Calculated properties

Task: estimate the PBE+D3(BJ)+U result for Eu₃Zn₆As₄P₂ in C2/m, No. 12 (remark: doubtful: it includes the strain energy of another functional's geometry).
Answer: alloy formation enthalpy from the P3̄m1 parent compounds EuZn₂P₂ and EuZn₂As₂ 2.612 meV per atom